Simulation summary

| crystal | case | method | remark | result |
|---|---|---|---|---|
| amorphous In-Ga-Zn-O (In:Ga:Zn = 3:1:1) | Zn atom (bonded to 4 O; 3.11 Å from the defect) at an O vacancy (charge +2; the missing O was bonded to 2 In and 2 Zn; nearest metals In at 2.0 Å, In at 2.2 Å, Zn at 2.6 Å, Zn at 2.9 Å and Zn at 3.1 Å) | r2SCAN | not checked against measurements; a learned potential made the glass; includes a lasting rearrangement of the glass; without the cell's charged background, about 0.2 eV higher per unit of positive charge; with the core hole its sign may differ | initial-state ΔBE(Zn 1s) vs. the Zn mean in the defect-free film 0.30 eV; initial-state ΔBE(Zn 1s) vs. the same atom without the defect -0.23 eV |
| a-InGaZnO4 (cooling rate 270 K/ps) | O atom (bonded to 2 In and 1 Ga; 3.28 Å from the defect) at an O vacancy with one H 3.0 Å away (charge -1; as H on metal; the missing O was bonded to 1 In, 1 Ga and 1 Zn; the metals nearest to the vacant site are Zn at 1.6 Å, In at 2.0 Å, Ga at 2.5 Å, Zn at 3.1 Å and Zn at 3.5 Å) | r2SCAN | such values missed their lab check; a learned potential made the glass; it may ionize in a larger cell; metals trap two of the electrons, and in HSE06 such forms are almost never as stable as charge +1; includes a lasting rearrangement of the glass | ¹⁷O quadrupole coupling constant (C_Q) 4.26 MHz; asymmetry parameter η of the electric field gradient tensor 0.25 |
| baddeleyite-type HfO2 | Sn_Hf-Ta_Hf pair, charge -1, atom: Sn with 7 O at 2.12 to 2.58 Å, part of the defect | r2SCAN | - | ground-state Bader charge of Sn 1.58 e |
| amorphous InGaO_x (In/Ga = 2/1) | O atom (bonded to 3 In; 3.20 Å from the defect) at interstitial H (charge -1; as H on metal; nearest metals In at 1.8 Å, In at 2.0 Å, In at 3.0 Å, In at 3.4 Å and Ga at 3.5 Å) | r2SCAN | such values missed their lab check; a learned potential made the glass; usually not the lowest form at this charge; includes a lasting rearrangement of the glass | ¹⁷O quadrupole coupling constant (C_Q) 5.14 MHz; asymmetry parameter η of the electric field gradient tensor 0.51 |